First-principles data

DFT-LDA run on a 5-layer stack of WSe2 in AbA CaC AbA BcB CaC stacking, sites lettered from the bottom, anions in capitals (remark: not checked against measurements; the LDA lacks long-range dispersion) finished: interlayer binding energy (per interface) = 12.44 meV/Å²
rev-vdW-DF2//r²SCAN+rVV10 run on a-SiO2 slab carrying 1.4 free OH per nm² of surface, etch step (*O)3Si(OH) + HF(g) + HF(g) → (*O)2SiF(OH) + *OH + HF(g) (HF breaking the Si-O back bond, with a second HF as the proton's relay), Si site with initial Si-O bond lengths of 1.62, 1.63, 1.65 and 1.66 Å, cleavage of the 1.66 Å bond, 1.45 nm² surface cell (remark: not checked against measurements; a lower adsorbed state, with the proton already passed, may exist; one patch of a glass that a learned potential made; one site of one small amorphous model; the surface is metastable, as it has a lower form) finished: co-adsorption energy of both molecules before reaction (negative if bound) = -1.22 eV
HISS run on two H trapped at one O vacancy in amorphous InGaZnO4, sample of 16 electron-trapping sites, Fermi energy at the conduction band edge (remark: a learned potential made the glass; not checked against measurements) finished: share of sites whose stable charge is +2 = 75 %, share of sites whose stable charge is 0 = 25 %
HSE run on HfO2 in the monoclinic P21/c phase with Si on 6.25% of cation sites, the dopants occupying adjacent cation planes in turn, planes perpendicular to the polar-phase b axis, Hf30Si2O64 cell at its equilibrium lattice parameters (remark: not checked against measurements) finished: mean optical permittivity = 4.20